Computed values

Within PBEsol, the exchange of a host Al atom with a neighboring Al vacancy in Al1 Cu1 in C2/m (migration path starting at Al on 2d and ending at Al on 4i, where the closest neighbor is Cu, 2.43 Å away, path vector 0.16a + -0.5b + -0.04c with β = 125°, length 2.87 Å) (remark: not checked against measurements) is found to have an energy barrier of 0.25 eV and an energy barrier of the reverse jump of 0.70 eV.
Within transition-state theory on rev-vdW-DF2//r²SCAN+rVV10, the etch step *WF4 + *F → WF5(g) (the W is an adatom, and takes F from the terrace) on W(110) with a terrace F density of 8.0 per nm² (1.13 nm^2 surface supercell) (remark: not checked against measurements; a higher saddle may lie on the way; the products lie above the transition state) is found to have a log10 of the rate constant of crossing the barrier in s⁻¹ (25 °C) of -1.4, a log10 of the rate constant of crossing the barrier in s⁻¹ (250 °C) of 4.5 and a log10 of the rate constant of crossing the barrier in s⁻¹ (600 °C) of 7.7.
Within HSE06 ΔSCF on r²SCAN+rVV10 geometries, a surface O atom (bonded to H and Si, and to V of the adsorbate; donating an H bond to O; 0.3 Å below the adsorbate-free surface's top heavy atom) beside intact adsorbed VOCl3 on α-cristobalite SiO₂(101) surface with 4.9 single silanol groups per nm² (adsorbed at an areal density of 0.61/nm²) (remark: its lab check passed, but had no case like this) is found to have a core-level O 1s binding energy (from the vacuum level of the adsorbate-free surface, calibrated to one measured line) of 538.97 eV and a core-level O 1s binding-energy shift (relative to the substrate's own line) of 1.02 eV.
CoCp2 adsorbed on bare C54-TiSi2(001) (coverage 0.64 per nm², intact) was studied in r²SCAN+rVV10 (remark: partly dissociated, with a bond stretched by over 18%; the thin slab distorts; the surface is metastable, as it has a lower form), where its deformation energy of the surface equals 1.26 eV, its deformation energy of the adsorbate equals 4.00 eV, its interaction energy of the deformed adsorbate and surface equals -8.07 eV and its nonlocal dispersion term of the adsorption energy equals -0.72 eV.
Within r²SCAN+rVV10, the band of the bend of SiH bonded to Ge and two Si (4 modes per cell) at the reacting site before the step H* + H* → H2(g) (at two bonded surface atoms (Si-H and Ge-H)) on Si(110) with a chemisorbed hydrogen overlayer (supercell cross-section 1.3 nm²) is found to have a harmonic wavenumber (intensity-weighted mean) of 629 cm-1 and a harmonic wavenumber with D in place of H of 474 cm-1.
Within LC-ωPBE-D3(BJ)/SMD//B3LYP-D4 with no outer waters, the aqueous conversion of [SiF(OH)4]⁻ (trigonal bipyramidal, singlet) to [SiOF(OH)2]⁻ (tetrahedral, singlet) (liquid water as the balancing species) (remark: not checked against measurements) is found to have a standard Gibbs energy change at 25 °C of 4.6 kJ/mol.
An O atom (bonded to 2 In and 1 Ga at 1.90 to 2.19 Å) in amorphous phase of In-Ga-Zn-O with 4:1:1 cation stoichiometry (melt-quench model no. 2, without defects) was studied in LAK on r²SCAN geometries (remark: such values missed their lab check; a learned potential made the glass), where its quadrupole coupling C_Q of ¹⁷O equals 4.25 MHz.
Within r²SCAN with HSE06 band edges, an In_Ba center in tetragonal barium titanate in P4mm (remark: the perfect host is probably unstable at 0 K; such peaks were too low in GaN; this method missed its lab check on levels) is found to have an emission peak if radiative (hole capture at charge 0) of 1.59 eV.
Within harmonic transition-state theory on RPBE//rev-vdW-DF2, the reaction CH3OH* + F* → CH3O* + HF* on Rh(111) (remark: a lower minimum lies just before the saddle) is found to have a log10 of the forward rate constant in s⁻¹ (200 °C, per site at unit coverages) of 12.9, a log10 of the forward rate constant in s⁻¹ (300 °C, per site at unit coverages) of 12.9 and a log10 of the forward rate constant in s⁻¹ (400 °C, per site at unit coverages) of 13.0.
The reaction Ni* + CO(g) → Ni(CO)* at the added Ni atom (originally bonded to 4 Cl) on NiCl₂(101̄4) with one added NiCl₂ unit (1.44 nm^2 surface supercell) was studied in rev-vdW-DF2//r²SCAN+rVV10 (remark: not checked against measurements; another spin state is close in energy; its electronic state is in doubt), where its reaction energy of the ligand's uptake equals -1.22 eV.
SiH₂OC(CF₃)(CHC(CF₃)(O))* → hfac* + SiH₂* on Cu(111) (hfac: hexafluoroacetylacetonate) was studied in rev-vdW-DF2 (remark: not checked against measurements), where its reaction energy (each species adsorbed separately) equals 0.60 eV.
An O atom (bonded to 4 In; 3.49 Å from the defect) at an O vacancy (charge +2; the missing O was bonded to 3 In and 1 Zn; nearest metals In at 2.4 Å, In at 2.5 Å, Zn at 2.7 Å, In at 2.9 Å and Zn at 3.1 Å) in amorphous In-Ga-Zn oxide (In:Ga:Zn = 5:1:6) was studied in r2SCAN (remark: not checked against measurements; a learned potential made the glass; without the cell's charged background, about 0.2 eV higher per unit of positive charge; with the core hole its sign may differ), where its initial-state O 1s binding-energy shift (relative to its element's mean in the defect-free film) equals 0.55 eV and its initial-state O 1s binding-energy shift (relative to the same atom without the defect) equals 0.25 eV.
Within LAK on r²SCAN geometries, a Zn atom (bonded to 4 O; 3.57 Å from the defect) at an O vacancy holding one H (charge +1; as H on metal; the missing O was bonded to 1 In and 2 Ga; nearest metals In at 1.9 Å, Ga at 2.4 Å, Ga at 2.7 Å, Zn at 3.2 Å and Zn at 3.3 Å) in amorphous In-Ga-Zn oxide (In:Ga:Zn = 2:1:1) (remark: such values missed their lab check; a learned potential made the glass; the sign means little, as η is near 1) is found to have a quadrupole coupling C_Q of ⁶⁷Zn of -21.2 MHz.
Within ωB97M(2)//PBE0-D3(BJ), gaseous WF is found to have an energy of the quartet relative to the sextet of 39.9 kJ/mol.
Within rev-vdW-DF2, an ordered monolayer of the thiol C12H26S (R-SH → RS* + ½ H2, R = dodecyl) on clean Ru(0001) (packing density 3.97 molecules/nm², 1 per supercell) is found to have a number of gauche bonds in the tails of 0 per cell, a mean number of bonds to the surface of 3 per molecule and a mean bond length from the molecule's S to the surface's Ru of 2.58 Å.
A Ga atom (bonded to 3 C, and to N of the surface) of intact adsorbed GaEt3 on bare TiN(100) surface (adsorbed at an areal density of 0.86/nm²) was studied in r²SCAN on r²SCAN+rVV10 geometries, where its Bader charge of Ga (ground state) equals 1.24 e.
An O atom (neighbours Zn at 2.02 Å (which has 4 O), In at 2.11 Å (4 O), In at 2.24 Å (6 O), In at 2.30 Å (6 O); 5.44 Å from the defect) at an O vacancy (charge +1; the missing O was bonded to 2 In, 1 Ga and 1 Zn; nearest metals In at 2.4 Å, In at 2.4 Å, Zn at 2.5 Å, Ga at 2.7 Å and Ga at 3.2 Å) in amorphous phase of In-Ga-Zn-O with 2:1:3 cation stoichiometry was studied in HSE06 on r²SCAN geometries (remark: not checked against measurements; a learned potential made the glass; it may ionize in a larger cell; this form is never the stable one in HSE06), where its isotropic ¹⁷O hyperfine coupling equals -63.8 MHz, its principal ¹⁷O hyperfine value (smallest in size) equals -51.0 MHz, its principal ¹⁷O hyperfine value (middle in size) equals -51.1 MHz and its principal ¹⁷O hyperfine value (largest in size) equals -89.1 MHz.
an epitaxial Hf film lattice-matched in plane to single-layer WS₂ (1-ML overlayer) was studied in r²SCAN+rVV10, where its work function equals 4.40 eV, its shortest distance from the first layer to substrate S equals 2.50 Å, its Bader charge per atom of the first layer equals 0.74 e, its magnitude of the top layer's Hirshfeld spin moment per atom equals 0.62 μB and its top layer's d-band centre relative to the Fermi level equals 1.45 eV.
the aqueous cleavage of the Si-O bond of Si(CH3)3-OSi(OH)3 (a cluster model of a silylated oxide or low-k film) by NH3 (reactants plus 3 explicit H2O, etchant conc. 1 M, direct non-adduct route) was studied in ωB97M-V/SMD//B3LYP-D4 (remark: this method missed its lab check), where its electronic energy of the reactant complex relative to the separated reactants equals -53.0 kJ/mol, its electronic energy of the transition state relative to the separated reactants (Si-N forms and Si-O breaks) equals 37.5 kJ/mol and its electronic energy of the product complex relative to the separated reactants equals 17.4 kJ/mol.
the SiClI₂* → SiI₂* + Cl* step on the Si-terminated PtSi(011) slab (axes b < a < c) was studied in harmonic transition-state theory on r²SCAN+rVV10//rev-vdW-DF2 (remark: the same calculation in rev-vdW-DF2 missed its lab check on barriers; an earlier saddle may be higher; further bonds break past the saddle), where its log10 of the backward rate constant in s⁻¹ (300 °C, per site at unit coverages) equals 10.8.
gold interstitial in amorphous Ta₅₀Si₂₀N₃₀ (largest-void insertion with ionic relaxation, mean of the per-site values) was studied in RPBE on r²SCAN geometries (remark: not checked against measurements; a learned potential made the glass; the glass settled further at some sites), where its solution energy (against bulk Au) equals 0.63 eV.
An O atom (bonded to 1 In, 1 Ga and 2 Zn; 2.41 Å from the defect) at interstitial H (charge -1; as H on metal; nearest metals In at 1.9 Å, Zn at 1.9 Å, In at 2.3 Å, Ga at 3.1 Å and In at 3.3 Å) in low-density amorphous InGaZnO₄ (4.75 g/cm³) was studied in r2SCAN (remark: not checked against measurements; a learned potential made the glass; usually not the lowest form at this charge; includes a lasting rearrangement of the glass; without the cell's charged background, about 0.2 eV higher per unit of positive charge; with the core hole its sign may differ), where its initial-state O 1s binding-energy shift (relative to its element's mean in the defect-free film) equals 0.33 eV and its initial-state O 1s binding-energy shift (relative to the same atom without the defect) equals 0.04 eV.
perovskite SrTiO3 with 1 Ga for Ti and 1 F for O in 4 formula units (lowest arrangement found, stress-free, space group Pm, pseudocubic axes a ≤ b ≤ c, single domain at 0 K and fixed strain) was studied in LDA (remark: the same calculation in r2SCAN+rVV10 missed its lab check; the cell is polar, so this may be a frozen ferroelectric's response; omits the quantum motion that keeps real SrTiO3 non-polar), where its permittivity between fields of ±1 MV/cm (along a) equals 64.7, its polarization induced by 1 MV/cm (along a, in the stiffer sense) equals 5.54 μC/cm², its energy density stored at 1 MV/cm (along a, in the stiffer sense) equals 2.69 J/cm³, its polarization induced by 1 MV/cm (along a, in the softer sense) equals 5.73 μC/cm² and its energy density stored at 1 MV/cm (along a, in the softer sense) equals 2.81 J/cm³.
The reaction H(g) → H(surface) on 4H-SiC(0001), with one H on each top Si atom, after adsorbing 4.1 H per nm² (0.98 nm^2 surface supercell) was studied in rev-vdW-DF2//r²SCAN+rVV10 (remark: r2SCAN+rVV10 missed its lab check on metals; a rebuilt layer, which a real surface needn't reach; on the hexagonally stacked one of this polytype's two terraces), where its mean reaction energy (from zero up to this coverage) equals -1.98 eV.